Calculated properties

RPBE//rev-vdW-DF2 predicts that the reaction HF* → F* + H* on Si-terminated Mo3Si(110) precovered with 8.9 F per nm² (1.35 nm² cell) (remark: the surface itself rearranges) has an E_TS − E_IS, with the adsorbed reactant as initial state of 0.98 eV and an activation barrier for the back reaction starting from separately adsorbed products of 1.30 eV.

DD-PBE0 on HSE06 geometries gives a Mn-for-Zr substitution (MnZr) in monoclinic ZrO2 (charge +2, spin 1/2, about C1 symmetry, nucleus: Zr with 7 O at 2.03 to 2.33 Å, 3.94 Å from the atom with the most spin) (remark: the ground state is unsure; may be spin-contaminated) a net spin within the atom's Voronoi cell of 0.021 electrons.

LC-ωPBE-D3(BJ)/SMD//B3LYP-D4 with no outer waters gives the aqueous-phase ligand exchange [Ag(C3H4N2)(OH)] + C3H3N2⁻ ⇌ [Ag(C3H3N2)2]⁻ + H2O (ligand, in any protonation state: imidazole) (remark: the same calculation in ωB97M-V/SMD missed its lab check; the method's mean absolute error on like measurements is 10.4 log units) a log stability constant (log₁₀ K) at 25 °C of 8.6.

r²SCAN+rVV10 gives the etch step (*N)SiF3 + Cl2(g) → *NCl + SiClF3(g) (Cl2 breaking the last Si-N back bond; once the site has reacted with 2 HF; the site also has a dative bond) on β-phase Si3N4 (0001) surface functionalized with NH2 at 6.0 groups/nm² and NH at 6.0 groups/nm² (1.50 nm² supercell) (remark: the reference surface relaxed to a lower form) a highest occupied level of the slab relative to the vacuum level before reaction of -4.98 eV and a vacuum-referenced lowest unoccupied eigenvalue of the slab prior to the step of -0.92 eV.

HSE predicts that polar o-HfO2 co-doped on the cation sublattice with Sr (6.25%) and W (6.25%) (unstressed, one Hf28Sr2W2O64 special quasi-random structure, single-domain, long axis labelled 1, positive 3 along the polarization relative to the fluorite parent phase) (remark: not checked against measurements) has an e33 of -1.65 C/m2, an e31 of -2.95 C/m2, an e32 of -1.73 C/m2, an e15 of -0.42 C/m2 and an e24 of 0.49 C/m2.

HISS predicts that interstitial oxygen near the interface between amorphous HfO2 and the underlying amorphous InGaZnO4 (1.1 Å into the amorphous HfO2 from interface 2, bonded to 1 Hf + 1 O + 1 Zn at charge +2, bonded to 3 Hf at charge -2) (remark: one site in one model; a metastable level in HSE06; the same calculation in HSE06 missed its lab check) has a trap energy E_T − E_V for the 0/-1 transition, with respect to the a-InGaZnO4 valence band of 3.46 eV and a trap energy E_T − E_V for the -1/-2 transition, with respect to the a-InGaZnO4 valence band of 2.35 eV.

r²SCAN+rVV10//rev-vdW-DF2 predicts that the reaction Ir(Me-amd)(CO)2* → Ir(CO)2* + Me-amd* on Ir(111) precovered with 23.0 B per nm² (1.61 nm² cell, Me-amd: N,N'-dimethylacetamidinate) (remark: the same calculation in rev-vdW-DF2 missed its lab check on clean surfaces' barriers; the layer has a lower arrangement that the search missed; the barrier may be far too high, as the path may not begin at the reactant's lowest pose; the search may have missed a lower arrangement of the layer; DFT didn't follow the whole path) has an E_TS − E_IS, with the adsorbed reactant as initial state of 1.18 eV and an E_TS relative to the gas-phase reactant of -2.18 eV.

HSE06 on r²SCAN geometries predicts that an O atom (bonded to 2 In and 2 Zn; 3.25 Å from the defect) at interstitial H (charge -1; as a hydroxyl; nearest metals In at 2.6 Å, Zn at 2.6 Å, In at 2.6 Å, In at 2.9 Å and Zn at 2.9 Å) in a-InZnO (In:Zn = 1:1) (remark: such values missed their lab check; a learned potential made the glass; metals trap two of the electrons, and in HSE06 such forms are almost never as stable as charge +1; includes a lasting rearrangement of the glass) has an electric quadrupole coupling constant C_Q of the O-17 nucleus of -2.91 MHz.

r²SCAN gives an O atom (bonded to 3 In; to 3 In and 1 Zn without the defect; 2.62 Å from the defect) at an O vacancy (charge 0; the missing O was bonded to 4 In; nearest metals In at 1.4 Å, In at 2.0 Å, In at 2.4 Å, In at 2.8 Å and Zn at 3.7 Å) in a-InZnO (In:Zn = 2:1) (remark: not checked against measurements; a learned potential made the glass; with the core hole its sign may differ) an initial-state O 1s core-level binding energy shift relative to the O average in the defect-free film of 0.34 eV and an O 1s binding energy shift in the initial-state approximation, relative to the same atom without the defect of 0.34 eV.

PW6B95-D3(BJ)//ωB97X-D3(BJ) predicts that the gas-phase reaction MoCp2 + Si(OH)(OSiH3)3 → MoH(OSi(OSiH3)3)Cp2 (second reactant: a molecular model of a lone silanol; surface modeled: silica) (remark: not checked against measurements) has a H(TS) − H(separated reactants) at 298 K on the singlet (S = 0) surface of 3.1 kJ mol⁻¹.

optB88-vdW//rev-vdW-DF2 predicts that the fragmentation of surface-bound Co(CO)3 into Co(CO)2 and CO adsorbates on Si-terminated CoSi2(111) after preadsorption of 2.7 × 10¹⁴ Co atoms/cm² (1.12 nm² surface supercell) (remark: the same calculation in rev-vdW-DF2 missed its lab check on clean surfaces' barriers; the program warned about an electronic state) has an activation barrier for the back reaction starting from separately adsorbed products of 0.32 eV.

r²SCAN gives cation–anion codoped Pca2₁ ZrO2 (Y on 6.25% of cation sites, Cl on 3.12% of anion sites) (fully relaxed at zero stress, one Zr30Y2O62Cl2 special quasirandom structure, uniform switching path that exchanges the polar and spacer layers) (remark: not checked against measurements; another path to the same state is lower) a polarization switching barrier of 61.4 meV per formula unit.